crystal & symmetry & theory & calculated direct gap E$_g$^dir [eV] & calculated E$_{gap}$ with SO coupling [eV] \\
\hline
NaTl$_2$In$_3$I$_6$ & No. 12 & r²SCAN+rVV10 & 1.96 & 1.58 \\